With PET-OMAD-S (machine-learned potential), we obtain for a neutral P vacancy in La2PTe (R3m) (28-atom cell, from the pure elements) a formation energy of 2.9 eV.
With DFT-HSE06, we obtain for Hf2C (No. 227) a theoretical E_LUMO − E_HOMO of 0.173 eV.
With DFT-r2SCAN, we obtain for a Co atom occupying a Pt lattice site in PtAg3 (No. 221) (1 in 8) a M_tot per cell of 1.936 Bohr magnetons and a maximum site-projected spin moment of 2.045 Bohr magnetons.
With DFT-r2SCAN, we obtain for a P atom occupying a Si lattice site (site 8 of 9) in Sn6GeSi9 (No. 8) (1 in 27) a substitution energy E_sub of 0.4 eV.
With DFT-HSE06, we obtain for Ti4In9Hg (No. 6) (middle pair) (remark: doubtful: the average over energy may be far from the value at the Fermi level itself, and can even change the other way) an electronic density of states near the Fermi level (within about 0.4 eV) of 0.540 states/eV per atom.
Calculations on TaPd(100) (No. 129) (9.8 Å film) with DFT-r2SCAN yield a surface energy γ of 2.7 J/m^2.
With PET-OMat-S (machine-learned potential), we obtain for a neutral Cl vacancy in Al2Te2ClI (No. 8) (36-atom cell, from the pure elements) (remark: doubtful: it includes the strain energy of another functional's geometry) a formation energy of 3.4 eV.
With DFT-r2SCAN, we obtain for Ta substituting for Ti in CaPd3Ti4O12 (Im-3) (1 in 8) a lattice parameter a of 7.536 Å, a mean dopant–neighbour distance over the 6 closest atoms of 1.992 Å and a relative change in mean atomic volume of 1.252 %.
With DFT-PBEsol, we obtain for Zr6MoAg (No. 12) (remark: doubtful: it relaxed to a cell whose proportions differ from the given one's by over 8%) a formation energy of 0.0 eV atom⁻¹.
With DFT-r2SCAN, we obtain for a Fe atom occupying a Ni lattice site in MnNiSn (No. 216) (1 in 8) an electronic density of states near the Fermi level (within about 0.4 eV) of 0.576 states/eV per atom, a spin polarisation in the vicinity of the Fermi level of -10.18 %, a M_tot per cell of 30.82 Bohr magnetons and a maximum site-projected spin moment of 3.792 Bohr magnetons.
Calculations on the (100) surface of K4OBr2 (I4/mmm) (10.2 Å film) with vdW-DF2 yield a theoretical band-gap energy of 0.7 eV.
Calculations on a Ge atom occupying a Cd lattice site in stannite copper cadmium tin sulfide (No. 121) (1 in 4) with DFT-PBEsol yield a substitution energy E_sub of 1.5 eV.
Calculations on neutral antisite Ni on the Al sublattice in Ti2Ru2NiAl (No. 156) (36-atom cell) with DFT-r2SCAN yield an average outward displacement of the defect's nearest neighbors of -0.005 Å and a largest host-atom relaxation distance of 0.088 Å.
With PET-OMat-S (machine-learned potential), we obtain for HfTiNb2Co2Si4 (No. 8) a cell volume per atom of 15 A^3/atom.
With DFT-r2SCAN, we obtain for a neutral Zr-on-Hf antisite in Sc4Hf3ZrN8 (R-3m) (32-atom cell) an average outward displacement of the defect's nearest neighbors of 0.026 Å and a largest host-atom relaxation distance of 0.026 Å.
Calculations on a neutral P vacancy (site 3 of 4) in InGa7P8 (Amm2) (32-atom cell, from the pure elements) with PET-MAD-S 1.6 (machine-learned potential) yield a formation energy of 3.6 eV.
With DFT (LDA), we obtain for neutral antisite Cs on the Rb sublattice in CsRbCd2P2 (No. 164) (24-atom cell) a theoretical E_LUMO − E_HOMO of 0.138 eV.
Calculations on a film, in (11-20) orientation, of Y3C (about 7 Å thick, with Sc for the outermost Y) with DFT-PBEsol yield a theoretical band-gap energy of 0.0 eV.
Calculations on BaAgSbSe3 (No. 11) with DFT-r2SCAN yield an electron effective mass m* of 0.29 mₑ.
Calculations on Na2ScSbS4 (P2/m) with DFT-PBEsol yield a formation energy of -1.2 eV atom⁻¹.
With r2SCAN+SOC, we obtain for Y4SiGeS2 (I-4m2) (remark: doubtful: it includes the strain energy of another functional's geometry) a formation energy of -1.7 eV atom⁻¹.
Calculations on a neutral B vacancy (3-fold site) in CsB3H8 (Cmcm) (72-atom cell) with DD-RSH-CAM yield a theoretical maximum gap around the Fermi energy of 5.185 eV, a theoretical E_LUMO − E_HOMO of 3.072 eV, a M_tot per cell of 1 Bohr magnetons and a maximum site-projected spin moment of 0.076 Bohr magnetons.
With DFT-HSE06, we obtain for a neutral Fe vacancy in WFe4Zn (F-43m) (24-atom cell) an electronic density of states near the Fermi level (within about 0.4 eV) of 0.414 states/eV per atom, a spin polarisation in the vicinity of the Fermi level of -4.86 %, a M_tot per cell of 35.28 Bohr magnetons and a maximum site-projected spin moment of 3.025 Bohr magnetons.
With PET-MAD-S 1.6+D3(BJ) (machine-learned potential), we obtain for Sn4CdHg3Se8 (No. 160) a maximum phonon frequency at Γ (simulation cell) of 218.1 cm⁻¹ and an E_mix (ref. SnHgSe2 and SnCdSe2, both R3m) of -0.816 meV per atom.